Simulation summary

Within MS2, monoclinic Al₃P₂As in Cm is found to have a hole effective mass mh* harmonically averaged over directions of 0.405 m_0. A two-dimensional (2D) nanosheet of tungsten sulfide (WS₂) was studied in MACE-MPA-0 (machine-learned potential) (remark: doubtful: it includes the strain energy of another functional's geometry), where its enthalpy of formation equals -0.8 eV per atom.